ordered MoSe0.25Te1.75 in P3m1
functional: r2SCAN+rVV10
lattice constant a: 3.515 Å
lattice constant c: 28.13 Å
density: 7.479 g/cm³
mean distance to the nearest neighbour: 2.694 Å
shortest distance from Te to its first shell of neighbours: 2.717 Å
longest distance from Te to its first shell of neighbours: 2.726 Å